First-principles data

* BaGe2O4 [P-1]: DFT-r2SCAN density 4.91 g/cm³, energy above competing phases 30 meV/atom, cohesive energy 5.18 eV/atom
* Co2La2S5 [Pm]: r²SCAN+rVV10 largest atomic moment 2.30 μB, magnetisation 0.00 T, lead of parallel spins over the best other order -179 meV per magnetic atom
* AlCuLa2O6 [P2_1/c]: r²SCAN+U density 6.61 g/cm³, energy above competing phases 76 meV/atom
* AlMn6Nb2Ti3 [P-3m1]: DFT-PBEsol shear modulus 80 GPa, Young's modulus 213 GPa